First-principles data

| compound | space group | system | method | remark | result |
|---|---|---|---|---|---|
| YZnGa5 | P4/mmm | Sn_Ga center (11-fold site), 1 of 20 replaced | PBEsol | - | substitution energy 0.3 eV |
| NiBi3 | Pnma | (010) surface, 10.2 Å film | LDA | doubtful: it includes the strain energy of another functional's geometry | specific surface energy 0.7 J/m² |
| NiAuSnSb | P3m1 | (11-20) surface, 10.3 Å film | LDA | doubtful: it includes the strain energy of another functional's geometry | specific surface energy 1.1 J/m² |
| IrIn2(101) surface | I4/mcm | 6.4 Å slab | HSE06 | - | WF 4.5 eV |
| ZrTi2Al5 | I4/mmm | Sn_Al center (next to 8 Al and 4 Zr), 1 of 25 replaced | PBEsol | - | substitution energy 0.5 eV |
| LaYRu4 | F-43m | - | rev-vdW-DF2 | - | D(E) averaged from about 0.4 eV below to about 0.4 eV above E_F 1.388 states/eV per atom |
| WMo2Ga | P42/mmc | - | HSE06 | - | elastic modulus C33 526.6 GPa; elastic modulus C44 113.7 GPa; largest normal-mode wavenumber at the simulation cell's Brillouin-zone center 272.8 cm^-1; Voigt-Reuss-Hill Poisson ratio ν_VRH 0.275; polycrystalline P-wave velocity 6.042 km s⁻¹; transverse elastic wave velocity in the polycrystal 3.368 km s⁻¹ |
| AlGeTe3 | - | neutral V_Ge center in a sheet, supercell size: 40 atoms | LDA | doubtful | net spin magnetic moment per cell 0.000 μB |
| La3Cu2Zn | P4/mmm | (110) surface, 7.7 Å film | r2SCAN | - | D(E) averaged from about 0.2 eV below to about 0.2 eV above E_F 0.938 states/eV per atom |
| C15 GdNi2 | - | Ca_Gd center, 12.5% Ca substitution | r2SCAN | - | D(E) averaged from about 0.4 eV below to about 0.4 eV above E_F 0.665 states/eV per atom; spin polarization ratio near the Fermi energy 20.31 %; net spin magnetic moment per cell 49.56 μB; highest spin moment of any atom 7.205 μB |
| NdAlH6(11-20) surface | R-3m | 6.3 Å slab | PBEsol | - | specific surface energy 0.5 J/m² |
| Hf5In2 | - | film with its surfaces parallel to the (100) planes, thickness ≈ 13 Å, indexed as {211} in the underlying cubic cell | HSEsol+SOC | - | calculated VBM–CBM gap 0.0 eV |
| VIr7 | Fm-3m | neutral v_Ir center (next to 10 Ir and 2 V), supercell size: 32 atoms | r²SCAN+D3(BJ) | - | D(E) averaged from about 0.4 eV below to about 0.4 eV above E_F 0.813 states/eV per atom |
| B2 ScZn | Pm-3m | neutral Zn-on-Sc antisite, 32-atom cell, Sc-rich | r2SCAN | - | energy of formation 1.7 eV |
| HfScNbB6 | P-6m2 | - | r2SCAN | - | bulk modulus 253 GPa |
| UNi4In | F-43m | Pb_In center, 1 of 4 replaced | OFR2 | doubtful | net spin magnetic moment per cell 3.455 μB |
| Pt2Zn4AlSi(11-20) surface | P-6m2 | 4.2 Å slab | PBEsol | - | specific surface energy 1.4 J/m² |
| AgCuAl | I4mm | - | MACE-MPA-0 (machine-learned potential) | - | G_VRH 22.51 GPa; Hill-averaged Young's modulus 62.74 GPa; elastic modulus C11 99.09 GPa; elastic modulus C12 96.17 GPa; elastic modulus C13 94.18 GPa; elastic modulus C33 128.5 GPa |
| Sr3Au3Al2 | P2_1/m | - | r²SCAN+SOC | - | D(E) averaged from about 0.4 eV below to about 0.4 eV above E_F 0.545 states/eV per atom |
| Ag6Mo2O7F3Cl | P3m1 | H_O center (site 2 of 3), 1 of 14 replaced | PBEsol | - | substitution energy 3.1 eV |
| In2Ga2N3As(11-20) surface | P3m1 | 8.9 Å slab | r2SCAN | - | conduction band minimum below the vacuum level 4.7 eV |
| calcium-intercalated graphite (CaC6) | - | Zr_Ca center, 1 of 8 replaced | HSE06 | - | D(E) averaged from about 0.4 eV below to about 0.4 eV above E_F 0.151 states/eV per atom |
| CsHSe(010) surface | P2_1/m | 11.1 Å slab | N12-SX | - | conduction band minimum below the vacuum level 1.3 eV |
| TiNb4TaC6 | P1 | neutral V_C center (next to 5 Nb and 1 Ti), pure-element reservoirs, 36-atom supercell | MACE-MPA-0 (machine-learned potential) | - | energy of formation 0.1 eV |
| ordered Ba0.5Sr0.5Mg2 | F-43m | neutral V_Mg center, pure-element reservoirs, 24-atom supercell | MACE-MPA-0 (machine-learned potential) | - | energy of formation 0.8 eV |
| Sn2PtS6 | C2/m | freestanding sheet, N = 2 layers | HSE12 | - | valence band maximum below the vacuum level 7.2 eV |
| CsLaTe2 | R3m | - | HSE06 | - | calculated largest eigenvalue gap in the neighborhood of the Fermi level 2.502 eV; calculated occupied-unoccupied gap 2.502 eV |
| NbWS2Te2 | Cm | - | r²SCAN+D3(BJ)-ATM | - | atomic volume 23 Å3/atom |
| NbRu5NiAl5 | I-4m2 | neutral V_Al center (site 1 of 3), pure-element reservoirs, 24-atom supercell | vdW-DF-cx | doubtful: it includes the strain energy of another functional's geometry | energy of formation 4.9 eV |
| Mg3Rh2NiIn3 | P-62m | - | SevenNet-l3i5 (machine-learned potential) | - | bulk modulus 91 GPa |
| HfCuAl5 | P4/mmm | Mn substituting for Cu, 1 in 4 | r2SCAN | - | substitution energy -0.8 eV |
| Rh2In2Sn | P4/mbm | Ge_Sn center, 1 of 6 replaced | BEEF-vdW | - | substitution energy 0.3 eV |